[r²SCAN] TlCuBr4 [P4/m]: net magnetization = 0.0 μ_B/atom
[r²SCAN] Ni4ZrP2 [P42/mnm, No. 136]: V/N = 12 Å3/atom
[PBE] AlK3Sb2 [Ibam, No. 72]: V/N = 39 Å3/atom
[r²SCAN] CaBeC2O6 [P-4, No. 81]: ρ_calc = 2.02 g/cm³, cohesive energy = 5.98 eV per atom